Calculated properties

According to DFT (r2SCAN), RuSi2 (Fm-3m) has a density of states within about 0.4 eV of the Fermi energy of 0.592 states/eV per atom.
According to DFT (r2SCAN), a neutral Sn vacancy (next to 3 C) in Sn3Si5C4Ge4 (P3m1) (48-atom cell, from the pure elements) has an E_f of 1.8 eV.